SrAs2S4 (P1) | DFT-r2SCAN | net moment 0.0 μB/atom
MgBeSn2P4 (I-4) | AMSET without the carriers' screening of phonons (r2SCAN's bands fitted to HSE06's, with spin-orbit coupling) | share of polar phonons in the pure crystal's scattering of holes at 600 K 89 % | ratio of the best axis's peak power factor with holes at 600 K by AMSET to the worst axis's at that doping 1.0 | peak power factor with holes at 600 K by AMSET along the best axis 37.6 μW/(cm K²) | conductivity with 10¹⁹ holes per cm³ at 600 K by AMSET 59 S/cm | mobility with 10¹⁹ holes per cm³ at 600 K by AMSET 37 cm²/(V s)
Gd(CN2)Cl (P21/m) | DFT-r2SCAN | bulk modulus 89 GPa
KLiZnO2 (C2/m) | Boltzmann equation in r2SCAN | share of the lattice thermal conductivity that is tunnelling between modes at 300 K by the Boltzmann equation in r2SCAN 7.00 % | ratio of the best direction's lattice thermal conductivity to the worst's at 300 K by the Boltzmann equation in r2SCAN 2.66 | lattice thermal conductivity in its worst direction at 300 K by the Boltzmann equation in r2SCAN 2.35 W/(m K) | mean width of the phonons, as a share of their frequency, at 300 K by the Boltzmann equation in r2SCAN 2.90 % | mean lattice thermal conductivity in r2SCAN at 300 K 3.99 W/(m K)
B1 ScAs | DFT-r2SCAN | phonon-limited resistivity at 300 K along the best direction in r2SCAN, with any correction for spin-orbit coupling 18.03 μΩ cm
Pr2B5 (C2/c) | r2SCAN, with independent particles | film's extinction coefficient k at 193 nm 1.83 | film's refractive index n at 193 nm 1.86 | thickness for an optical density of 3 at 193 nm 58 nm
In5Sn2Bi5 (C2/m) | r2SCAN+rVV10 | energy of formation 0.1 eV/atom
ZnInAsSe (R3m) | Boltzmann equation in r2SCAN+rVV10 | ratio of the best direction's lattice thermal conductivity to the worst's at 300 K by the Boltzmann equation in r2SCAN 1.08 | lattice thermal conductivity in its worst direction at 300 K by the Boltzmann equation in r2SCAN 9.84 W/(m K) | mean width of the phonons, as a share of their frequency, in r2SCAN with dispersion forces at 300 K 1.6 % | mean lattice thermal conductivity at 300 K by the Boltzmann equation in r2SCAN 10.10 W/(m K)
Mn3FeGe2 (Ibam) | DFT-r2SCAN | largest atomic moment 3.73 μB | magnetisation 0.00 T | size of the spin polarisation at Fermi level 0.00 % | lead of parallel spins over the best other order -19 meV per magnetic atom
Rh4Sn3As (Pm) | DFT-r2SCAN | density 9.81 g/cm³ | energy above competing phases 33 meV/atom | cohesive energy 4.80 eV/atom | states at Fermi level 0.48 per eV per atom
Sc5S2 (C2/c) | r2SCAN with the coupling to phonons | Sommerfeld coefficient γ in r2SCAN, with any correction for spin-orbit coupling 21.89 mJ/(mol K²)
GaGeSb (P-3m1) | r2SCAN+rVV10 | rise of the highest Raman-active line for 1% of linear compression 10.3 cm⁻¹
Li2IrIn (F-43m) | DFT-r2SCAN | ratio of the second-greatest to the greatest of the three principal plasma energies 1 | share of sunlight that a flat surface absorbs 31 % | transmittance of daylight through a film 10 nm thick 32 % | plasmonic quality −ε1/ε2 at 350 nm 0.47 | reflectance at 350 nm 49 % | contrast of the reflectance between polarisations at 350 nm 0 points
Al2BiAs (I-42d) | r2SCAN+rVV10 | energy of formation -0.3 eV/atom
SiTeS (Pbam), temperature: 300 | r2SCAN+rVV10 | lattice thermal conductivity along c at 300 K by the Boltzmann equation in r2SCAN 5.85 W/(m K)
LuPtF7 (P21/c) | DFT-r2SCAN | volume 13 Å³/atom
Bi3InTa4O16 (P2) | r2SCAN with the gap of HSE06, with independent particles | film's extinction coefficient k at 365 nm 0.00 | film's refractive index n at 365 nm 2.40
Ca2Pt7InP3 (I-4m2) | DFT-r2SCAN | bulk modulus 163 GPa
SrCaSn (Pnma) | r2SCAN with the gap of HSE06, with independent particles | highest principal long-wave refractive index 3.67 | energy of the single oscillator that stands for its dispersion 2.3 eV
Dy2O2Te (I4/mmm) | DFT-r2SCAN | bulk modulus 89 GPa
GdSbTe3 (R3m) | r2SCAN+rVV10 (remark: the magnetic order is undecided) | largest atomic moment 7.04 μB | magnetisation 0.00 T | lead of parallel spins over the best other order -1 meV per magnetic atom
SrMg2Zn3 (Cmmm) | DFT-r2SCAN | volume 22 Å³/atom
Hf3Te2 (I4/mmm) | PBEsol with the coupling to phonons, with spin-orbit coupling | Sommerfeld coefficient γ, with spin-orbit coupling 6.80 mJ/(mol K²)
Ba3Rh(CN)3 (P6_3/m) | DFT-r2SCAN | net moment 0.0 μB/atom